Simulation summary

Q: What does PBEsol give for MgZnO2 (Cm) (+1% biaxial strain in the (010) plane)?
A: The energy relative to the unstrained cell is 1.044 meV/atom and the mean in-plane stress, positive in tension is 1.758 GPa.

Q: What does PBE0@PBE give for SrCaHf2O6 (P4/mmm)?
A: The theoretical band gap is 6.29 eV.

Q: What does LDA give for Ag5InSnSb (Pmm2) (+3% biaxial strain in the (001) plane)?
A: The density of states within about 0.2 eV of the Fermi level is 0.274 states/eV per atom, the energy relative to the unstrained cell is 7.827 meV/atom and the mean in-plane stress, positive in tension is 2.435 GPa.

Q: What does PBE+U give for RbTlNiO2 (Cccm)?
A: The lattice constant a is 10.02 Å, the lattice constant b is 11.39 Å and the lattice constant c is 6.802 Å.

Task: estimate the LDA result for Ag3AuCl4 (I4/mmm).
Answer: density of states within about 0.2 eV of the Fermi level 0.094 states/eV per atom

Task: estimate the PBEsol result for Ag2In (P6_3/mmc).
Answer: density of states within about 0.2 eV of the Fermi level 0.251 states/eV per atom

Task: estimate the AM05 result for Cd4ZnS2Se3 (Imm2).
Answer: volume 26.0 Å³/atom

Task: estimate the PBE result for fcc elemental ruthenium.
Answer: elastic constant C44 248.9 GPa, Poisson's ratio (Hill average) 0.244, longitudinal speed of sound in a polycrystal 6.803 km/s, transverse speed of sound in a polycrystal 3.957 km/s and elastic Debye temperature 544.2 K
Experimentally, Ru (A3, P63/mmc) has a Debye temperature of 580 K. Experimentally, Ru (P63/mmc) has a longitudinal speed of sound of 6530 m/s. Experimentally, Ru (hcp, P63/mmc) has a Poisson's ratio of 0.25 and a transverse speed of sound of 3740 m/s.

Q: What does PBEsol give for Mn2ZnAl (P4/mmm) (+2.25% shear strain between [110] and [001])?
A: The mean distance to the nearest neighbour is 2.557 Å, the shortest distance from Mn to its first shell of neighbours is 2.556 Å and the longest distance from Mn to its first shell of neighbours is 2.711 Å.

Q: What does r2SCAN give for RhNiAuZn (F-43m)?
A: The magnetic moment is 0.24 μB/atom.

Task: estimate the optB88-vdW result for W2MoVS8 (Pmm2) (-3% biaxial strain in the (010) plane).
Answer: density of states within about 0.4 eV of the Fermi level 0.248 states/eV per atom

Task: estimate the PBE result for ZrSi3Ge4 (Pm).
Answer: formation energy 0.03 eV/atom

Q: What does optB88-vdW give for AlB7P8 (Pmm2)?
A: The electron effective mass is 0.34 m_e.

Task: estimate the PBEsol result for FeCoGeSi (P21).
Answer: magnetic moment 0.26 μB/atom

Q: What does PET-OMat-S (machine-learned potential) give for KHgAs (P6_3mc) (remark: without LO-TO splitting)?
A: The highest zone-center phonon is 134 cm-1.

Q: What does PBE give for ordered Ni2Ge0.25Si0.75 (Pm) (-3.6% [001] uniaxial strain)?
A: The longest distance from Ni to its first shell of neighbours is 2.967 Å and the mean transverse strain is 1.614 %.

Q: What does HSE06@PBE give for Si3CO8 (C2/m) (under 8 GPa)?
A: The theoretical band gap is 5.15 eV.

Q: What does PBEsol give for ordered Ga0.5Al0.5As (Cm) (-0.8% [100] uniaxial strain)?
A: The theoretical band gap is 1.08 eV.

Q: What does PET-OMAD-S (machine-learned potential) give for Cs3LuBr6 (Fm-3m) (under 1 GPa)?
A: The volume is 41.1 Å³/atom.

Task: estimate the r2SCAN result for HfMoCN (P-6) (under 8 GPa).
Answer: lattice constant a 5.243 Å, lattice constant c 5.820 Å, density 10.80 g/cm³, mean distance to the nearest neighbour 2.082 Å, shortest distance from N to its first shell of neighbours 2.099 Å and longest distance from N to its first shell of neighbours 2.189 Å

Task: estimate the vdW-DF-C09 result for cubic perovskite lead metastannate (-2% [001] uniaxial strain).
Answer: electron effective mass 0.23 m_e

Q: What does MACE-MPA-0 (machine-learned potential) give for Ti3Ni3GeSi2 (P-6)?
A: The elastic constant C44 is 119.6 GPa.

Q: What does r2SCAN+rVV10+SOC give for In2AuCl3 (P-3m1)?
A: The theoretical smallest direct gap is 1.447 eV.

Q: What does LDA give for Mn2FeCo (Pmmm)?
A: The mean Fermi velocity is 2.207 10⁵ m/s, the spin polarisation near the Fermi level is 24.93 %, the shear modulus (Hill average) is 97.02 GPa, the Young's modulus (Hill average) is 258.3 GPa and the largest spin moment on one atom is 2.170 μB.